* Pd₃Rh (Pmmn, #59): MS-PBEl (remark: doubtful: the run may have ended in a false, metastable or unconverged electronic or spin state) net spin moment 0.00 μ_B/atom
* HfGaCr₃Se₈ (R3m, #160), two-up, one-down spin sequence: MGGAC net spin moment 0.23 μ_B/atom
* C₈H₃₂B₆CrO₂ (P2₁/c, #14), under 1.5 GPa pressure: rVV10 (remark: not the ground state; doubtful: a reported test of magnetic order or of stability may not show what is said of it) net spin moment 0.08 μ_B/atom
* CdTiVO4 (Cm): r2SCAN net spin moment 0.43 μ_B/atom
* FeRhCaGe₂ (I4̄m2, #119): PBEsol net spin moment 0.11 μ_B/atom
* Sn₂Co₃Cr₂ (R3m, #160), under biaxial strain of +1% in the (0001) plane: PBEsol net spin moment 0.72 μ_B/atom
* CdMnSc₂C (P4/mmm, #123), in the Sc₂MnAuC lattice: SOGGA net spin moment 0.00 μ_B/atom
* RuKRb₂F₆ (Fm3̄m, #225): TPSS net spin moment 0.10 μ_B/atom
* Co₅Hf (Cmmm, #65): r²SCAN+rVV10 net spin moment 1.16 μ_B/atom
* MoZrVS6 (P3m1): LDA net spin moment 0.10 μ_B/atom
* CuBa₂F₆ (I4/mmm, #139): LDA net spin moment 0.00 μ_B/atom
* VCa₂O₄ (I4̄2d, #122), ferromagnetic: SCAN+rVV10 net spin moment 0.14 μ_B/atom
* Cu₅In₄Co (P3m1, #156): LDA net spin moment 0.00 μ_B/atom
* PdMn (P4/mmm, #123), under 6 GPa pressure: OFR2 (remark: not the ground state) net spin moment 2.21 μ_B/atom
* Ga₂Pu (P6/mmm, #191), under biaxial strain of +0.75% in the (112̄0) plane: PBEsol+SOC net spin moment 1.65 μ_B/atom
* ZnLa2MnO6 (R-3): optPBE-vdW net spin moment 0.30 μ_B/atom
* Al₄Ni₂CoTa (P4/mmm, #123): LDA net spin moment 0.09 μ_B/atom
* Zn₃CoTi₈ (P4/mmm, #123): PBEsol net spin moment 0.02 μ_B/atom
* CrPd2Zn6 (C2/m): PBEsol net spin moment 0.42 μ_B/atom
* AlPu₃ (P4mm, #99), under biaxial strain of +3.6% in the (001) plane: r2SCAN net spin moment 0.00 μ_B/atom
* La2YMn4Sn4 (Immm), at 6 GPa: r2SCAN (remark: not the ground state) net spin moment 1.46 μ_B/atom
* PtCo₂PdGe₂ (Amm2, #38): HSE12s net spin moment 0.00 μ_B/atom
* OsTe₂Br₁₂ (C2/m, #12): r²SCAN+rVV10 net spin moment 0.13 μ_B/atom
* Ru3Cu2Co2 (C2/m): LDA net spin moment 0.31 μ_B/atom
* VMgO₃ (Cmcm, #63): HSE06 net spin moment 0.20 μ_B/atom
* AuCeOS (Cmme, #67), shear strain of +1.8% between the [010] and [001] directions: PBEsol net spin moment 0.22 μ_B/atom
* Fe₅Ta₄Ti (P4/mmm, #123), under biaxial strain of +1.2% in the (001) plane: PBEsol (remark: doubtful) net spin moment 0.35 μ_B/atom
* Ni₈Zr (I4/mmm, #139), in the ZrIr₈ lattice: r2SCAN net spin moment 0.46 μ_B/atom
* VNbI₆ (P3̄1m, #162), under uniaxial strain of -0.75% in the [112̄0] direction: rev-vdW-DF2 net spin moment 0.37 μ_B/atom
* Ni₃PdPt₃Fe₇ (P4mm, #99), in the Fe₇Co₃PdNi₃ lattice: PBEsol net spin moment 1.55 μ_B/atom
* Co2AlSn (P4/mmm), P4/mmm order with 67% unlike pairs: r2SCAN net spin moment 0.34 μ_B/atom
* TiCo7 (Fm-3m): WC net spin moment 1.12 μ_B/atom